DFT results

[LDA] Al,Ti-codoped polar orthorhombic (Pca2_1) HfO₂ with Al on 12.5% and Ti on 6.25% of the cation sites and compensating vacancies on 3.12% of the O sites, at zero stress, single quasirandom Hf₂₆Al₄Ti₂O₆₂ supercell without domain walls, tensor axes: 1 long axis, 3 along P (P = 0 in fluorite) (remark: not checked against measurements): elastic constant C44 = 67 GPa, elastic constant C55 = 46 GPa, elastic constant C66 = 93 GPa
[LAK on r²SCAN geometries] amorphous In-Ga-Zn oxide (In:Ga:Zn = 5:1:6), O atom (bonded to 1 In, 1 Ga and 2 Zn; 3.44 Å from the defect) at an O vacancy (charge 0; the missing O was bonded to 2 In and 2 Zn; nearest metals In at 1.6 Å, Zn at 1.8 Å, Zn at 2.1 Å, In at 2.3 Å and Ga at 3.7 Å) (remark: such values missed their lab check; a learned potential made the glass): quadrupole coupling C_Q of ¹⁷O = -0.83 MHz
[r²SCAN+rVV10] one Cr atom on a free-standing graphene membrane with a N-substituted one-ring nanopore (6 C atoms missing, 6 rim atoms replaced by N) (remark: not checked against measurements; the atom falls into the opening, which then holds it; leaving the opening costs more): barrier to pass through the sheet from where it lands = 0.00 eV
[LAK on r²SCAN geometries] amorphous In2O3, O atom (bonded to 3 In; 2.83 Å from the defect) at an O vacancy holding one H (charge -1; as H on metal; the missing O was bonded to 3 In; nearest metals In at 2.1 Å, In at 2.4 Å, In at 2.5 Å, In at 3.2 Å and In at 3.6 Å) (remark: such values missed their lab check; a learned potential made the glass; it may ionize in a larger cell; metals trap two of the electrons, and in HSE06 such forms are almost never as stable as charge +1; includes a lasting rearrangement of the glass): quadrupole coupling C_Q of ¹⁷O = 3.77 MHz
[r²SCAN-D4//ωB97X-D3(BJ)] gaseous NiCp2 (remark: the singlet is spin-contaminated, so the true gap may be twice this): energy of the singlet relative to the triplet = 33.5 kJ/mol
[ωB97M-V/SMD//B3LYP-D4 with no outer waters] [Hf(C₃H₂O₄)(OH)₃(H₂O)]− in water, distorted octahedral, singlet, ligand bound by 2 carboxyl O; ligand, in any protonation state: malonate: lowest Wiberg bond order from Hf to the ligand's carboxyl O = 0.46, highest Wiberg bond order from Hf to the ligand's carboxyl O = 0.47, lowest Wiberg bond order from Hf to hydroxide = 0.80, highest Wiberg bond order from Hf to hydroxide = 0.84, Wiberg bond order from Hf to water = 0.27
[RPBE//r²SCAN+rVV10] Ge(001) 2×1 surface without co-adsorbates, reaction BH2* → BH* + H* (decomposition of an adsorbed fragment; the group's H moves to a surface Ge atom that is bonded to its site, and its B atom bonds to a surface Ge atom that is bonded to its site) at neighbouring atoms of two dimers in one row (Ge-BH2 and Ge-H), surface supercell of 2.56 nm² (remark: r2SCAN+rVV10 missed its lab check on barriers; other bonds change too; the surface rearranged as it relaxed): activation barrier (from the start of the path) = 1.40 eV, reverse barrier = 0.51 eV
[ωB97M-V/SMD//B3LYP-D4] the aqueous cleavage of the Si-N bond of SiF3-NH2 (a cluster model of silicon nitride) by water (helped by H3PO4), 3 further explicit waters, etchant at 1 mol/L, associative path (remark: this method missed its lab check; ωB97M-V's Si-N barriers are far below those from measured etch rates): gas-phase electronic part of the Gibbs energy barrier at 25 °C = 42.2 kJ/mol, continuum solvation part of the Gibbs energy barrier at 25 °C = 40.8 kJ/mol, zero-point part of the Gibbs energy barrier at 25 °C = -11.4 kJ/mol, thermal enthalpy part of the Gibbs energy barrier at 25 °C = 2.3 kJ/mol, entropic (-TΔS) part of the Gibbs energy barrier at 25 °C = -7.5 kJ/mol
[rev-vdW-DF2] SiH2I adsorbed on Ni/Si-terminated NiSi(111) (remark: this method missed its lab check): formation energy (against SiH4(g), HI(g) and H2(g)) = -1.83 eV
[r²SCAN+rVV10] HfO₂(1̄11) (monoclinic, fluorinated surface, 18.3 F/nm²), reaction Hf* + 4 F* + 3 Hacac(g) → Hf vacancy + HfF(acac)3(g) + 3 HF(g) at a top Hf atom (originally bonded to already come out onto the surface, 6.3 Å from its site, and has 6 F), 1.31 nm² supercell with the surface rebuilt (remark: this method missed its lab check on which materials etch; the surface has many rebuilt forms, and lower ones may exist; the surface is metastable, as it has a lower form): overall reaction energy per atom removed = 2.54 eV
[ωB97M-V//ωB97X-D3(BJ)] gaseous CHClBrI, name: bromochloroiodomethane (remark: not checked against measurements): adiabatic ionization energy (the cation is rearranged) = 9.55 eV, vertical electron affinity = 0.22 eV, adiabatic electron affinity (the anion is in loosely held pieces) = 1.50 eV
[rev-vdW-DF2//r²SCAN+rVV10] acetylacetone (enol) adsorbed on bare wurtzite ZnO(10-10), coverage 0.75 per nm², reacted: split into C5H7O2 (on Zn) and H (on O), 1 O-H bond opened (remark: other products may be lower): reactive adsorption energy from the gas (negative if exothermic) = -2.07 eV
[transition-state theory with Eckart tunneling on PW6B95-D3(BJ)//ωB97X-D3(BJ)] protonolysis reaction TaCl₅ + (CH₃)₃CNH₂ → Ta((CH₃)₃CNH)Cl₄ + HCl in the gas phase (remark: the same calculation in ωB97M-V missed its lab check on rates): log10 of the rate constant in cm³ molecule⁻¹ s⁻¹ (100 °C, high-pressure limit) = -19.7, log10 of the rate constant in cm³ molecule⁻¹ s⁻¹ (200 °C, high-pressure limit) = -18.7, log10 of the rate constant in cm³ molecule⁻¹ s⁻¹ (300 °C, high-pressure limit) = -18.1, log10 of the rate constant in cm³ molecule⁻¹ s⁻¹ (400 °C, high-pressure limit) = -17.6
[transition-state theory on rev-vdW-DF2//r²SCAN+rVV10] bare TiN(100), HfCl4 adsorbed on a full inhibitor layer of trimethoxy(propyl)silane (bound by Si(nPr)(OMe)3 → SiC5H13O2* + CH3O*; 1.7 per nm²), 1.78 nm² cell, gas at 10 Pa (remark: not checked against measurements; its electronic state is in doubt; with estimated vibrations): log10 of the equilibrium fractional coverage by the intact molecule, ignoring reactions (250 °C) = -8.9
[r²SCAN+rVV10] amorphous SiO₂ surface bearing 4.1 OH groups per nm², (benzene)(1,3-cyclohexadiene)ruthenium adsorbed, supercell area of 1.45 nm² (remark: not checked against measurements; one patch of a glass that a learned potential made; the slab has a lower form): molecular adsorption energy (negative if bound) = -1.08 eV
[BEEF-vdW on rescaled rev-vdW-DF2 geometries] Ru substituting for one Cu atom at a depth of 5.4 Å in Cu(100) (remark: the same calculation in rev-vdW-DF2 missed its lab check on pure metals): substitution energy (Ru taken from solid Ru, Cu returned to solid Cu) = 0.91 eV
[ωB97M-V/SMD//B3LYP-D4 with 12 explicit outer waters and a learned potential's vibrations] aqueous conversion of [Co(C4H5O6)(H2O)4]⁺ (octahedral, quartet, ligand bound by 1 alcohol OH and 1 carboxyl O, protonated at alcohol O, carboxyl O and coordinated alcohol O) to [Co(C4H5O6)(H2O)5]⁺ (octahedral, quartet, ligand bound by 1 carboxyl O, protonated at alcohol O ×2 and carboxyl O), balanced by liquid water; ligand, in any protonation state: L-tartrate (remark: not checked against measurements; unsure by about 10 kJ/mol): standard Gibbs energy change at 25 °C = 18.0 kJ/mol
[r²SCAN] amorphous In-Ga oxide (In:Ga = 1:1), In atom (bonded to 7 O; to 6 O without the defect; 2.53 Å from the defect) at interstitial H (charge -1; as a hydroxyl; nearest metals Ga at 2.5 Å, Ga at 2.5 Å, Ga at 2.5 Å, In at 2.5 Å and Ga at 3.1 Å) (remark: such values missed their lab check, which had only other elements; a learned potential made the glass; metals trap two of the electrons, and in HSE06 such forms are almost never as stable as charge +1; includes a lasting rearrangement of the glass): quadrupole coupling C_Q of ¹¹⁵In = 318 MHz, field-gradient asymmetry η = 0.20
[rev-vdW-DF2] Co(CH₂CHCH₂)(CO)₂(ads) on CoSi(100) with Co/Si termination: net Bader charge on the adsorbate = -0.64 e, work function change on adsorption (one adsorbate per 1.17 nm²) = 0.27 eV, highest harmonic wavenumber of the adsorbate = 3083 cm-1
[PBEsol (partly with r²SCAN force constants) + T-matrix and Boltzmann transport] 3C-SiC (space group F4̄3m), Al_Si, charge -1, defect conc. 1E20 cm-3, w/o free-carrier scattering (remark: the same calculation in r2SCAN missed its lab check on dopants that give free carriers): mean phonon-defect scattering rate from the mass change alone (2 THz) = 0.00012 ns⁻¹, mean phonon-defect scattering rate from the mass change alone (3 THz) = 0.00065 ns⁻¹, mean phonon-defect scattering rate from the mass change alone (4 THz) = 0.0023 ns⁻¹, mean phonon-defect scattering rate from the mass change alone (6 THz) = 0.016 ns⁻¹, mean phonon-defect scattering rate from the mass change alone (8 THz) = 0.099 ns⁻¹, mean phonon-defect scattering rate from the mass change alone (12 THz) = 0.31 ns⁻¹
[r²SCAN] Al₀.₆₇Sc₀.₃₃N:La (2.08 cat%), layered hexagonal structure with the layers fixed flat, fully relaxed Al₃₁Sc₁₆LaN₄₈ supercell, one special quasi-random structure (remark: not checked against measurements): lattice constant a = 3.457 Å, lattice constant c = 4.318 Å
[LC-ωPBE-D3(BJ)/SMD//B3LYP-D4] Si–O bond cleavage in Si(OH)₃-OTi(OH)₃ (titanium silicate cluster model) by HF with H₃O⁺ in aqueous solution, 3 more waters included explicitly, 1 mol dm⁻³ etchant with its components already associated, proceeds associatively (remark: this method missed its lab check; the metal has fewer neighbors than in many solids, so may react far more easily than its film; the metal may hold too few waters; forms with a further bridge, which can be much lower, were left out): Gibbs energy barrier at 25 °C (largest rise from the reactants or any minimum reached first) = 46.4 kJ/mol, log10 of the Eyring rate per bond in s⁻¹ (25 °C, 1 mol/L of preassociated etchant) = 4.7
[rev-vdW-DF2] tailed-C7 adsorbed on Mo(321), tailed-C7: a ring of six bare carbon atoms with a seventh on it (remark: this method missed its lab check): formation energy (against CH4(g) and H2(g)) = 8.83 eV
[r²SCAN] amorphous In-Zn oxide (In:Zn = 1:3), Zn atom (bonded to 5 O; 3.27 Å from the defect) at an O vacancy (charge 0; the missing O was bonded to 2 In and 2 Zn; nearest metals In at 1.7 Å, Zn at 2.3 Å, In at 2.5 Å, Zn at 2.6 Å and Zn at 3.1 Å) (remark: such values missed their lab check; a learned potential made the glass; it may ionize in a larger cell; includes a lasting rearrangement of the glass): quadrupole coupling C_Q of ⁶⁷Zn = 23.9 MHz, field-gradient asymmetry η = 0.13
[a mean-field microkinetic model on RPBE//rev-vdW-DF2 (worse than guessing on published processes)] thermal ALD of NiSi2 on Si-terminated NiSi2(111) from NiCp2, then SiHCl3, then H2, doses: 10 Pa for 2 s then 100 Pa for 10 s then 100 Pa for 10 s, with 5 s purges (remark: this model missed its lab check; growth from the precursor alone may be false; the model has no sink for the precursor's carbon, so any that stays limits growth; saturation is unsure, as dense layers rebuild the surface; no growth of NiSi2; that may be false, as this functional puts deposition too far uphill): net Ni growth per cycle (400 °C) = 0.00 atoms/nm², net Si growth per cycle (400 °C) = 0.00 atoms/nm²
[r²SCAN on r²SCAN+rVV10 geometries] clean (0001) face of Al₂O₃ in the alpha phase, C atom (in C5H7O2; bonded to 3 H and C; one of 2 alike) of reacted acetylacetone (enol) (split into C5H7O2 (on Al) and H (on O)), adsorption density 0.73 nm⁻² (remark: other products may be lower): Bader charge of C (ground state) = -0.04 e, Bader charge of C (with the core hole, counting its charge) = -1.14 e, adsorbate's gain of Bader electrons with the core hole (which overstates the charge transfer) = 0.09
[PBE0-D3(BJ) on r²SCAN+rVV10 geometries] Si₃₂C₁₆O₄₈H₃₂ model of organosilicate glass (SiCOH) in which one bridge in four is CH₂, reaction Si-O + NH3 → Si-NH2 + H-O of one molecule with one Si-O bond, single reaction site picked for a low TS: breaking bond 1.62 Å, first shell of attacked Si 4 O, first shell of leaving O 2 Si, angle at leaving atom 162° (remark: the same calculation in r2SCAN+rVV10 missed its lab check on reaction energies; the glass is a bond-switching model): reaction energy (from the free gas and the empty glass, negative if favourable) = 0.20 eV
[RPBE on rescaled r²SCAN geometries] Al₃Ti (space group I4/mmm), free-standing 0.44 nm thick (101) film, D022 structure, 5 atomic layers, both faces Al-terminated and cut 0.87 Å above the next Al layer (remark: not checked against measurements): excess energy over the bulk crystal (0 K, surplus atoms referred to Al metal) = 0.666 eV/atom, excess energy per nominal surface area (0 K, surplus atoms referred to Al metal) = 1.45 J/m²
[LAK on r²SCAN geometries] amorphous InGaZnO₄ with a low mass density of 5.24 g cm⁻³, O atom (of a hydroxyl; neighbours Zn at 2.03 Å (which has 4 O), Zn at 2.05 Å (4 O), In at 2.15 Å (5 O); H at 0.969 Å; 0.97 Å from the defect) at an O vacancy holding two H (charge +2; as one H on metal and a hydroxyl; the missing O was bonded to 2 Ga and 1 Zn; nearest metals Ga at 1.8 Å, Zn at 2.0 Å, Ga at 2.7 Å, Zn at 3.1 Å and Zn at 3.6 Å) (remark: such values missed their lab check; a learned potential made the glass): quadrupole coupling C_Q of ¹⁷O = -6.64 MHz, field-gradient asymmetry η = 0.44
[PBEsol on HSE06 geometries] diamond (C), N_C, charge 0, spin 1/2, about C3v symmetry, nucleus: C with 4 C at 1.48 to 1.54 Å, 1.48 Å from the atom with the most spin, mean of 3 alike: isotropic ¹³C hyperfine coupling a = -16.4 MHz, axial ¹³C hyperfine coupling b (A∥ = a + 2b) = 1.05 MHz, net spin on the atom (in its Voronoi cell) = 0.004 electrons
[r²SCAN-D4/SMD//B3LYP-D4 with no outer waters and a literature proton hydration energy] the aqueous equilibrium [Si(H3SiO4)(OH)3] ⇌ [Si(H2SiO4)(OH)3]⁻ + H⁺, ligand, in any protonation state: silicate (remark: the same calculation in ωB97M-V/SMD missed its lab check; the method's mean absolute error on like measurements is 4.0 log units): pKa at 25 °C = 10.7
[LAK on r²SCAN geometries] a-GaZnO (Ga:Zn = 2:1), O atom (bonded to 1 Ga and 2 Zn; 3.27 Å from the defect) at an O vacancy holding one H (charge +1; as H on metal; the missing O was bonded to 3 Ga; nearest metals Ga at 1.8 Å, Ga at 2.0 Å, Ga at 2.3 Å, Ga at 3.3 Å and Zn at 3.4 Å) (remark: such values missed their lab check; a learned potential made the glass): quadrupole coupling C_Q of ¹⁷O = -3.76 MHz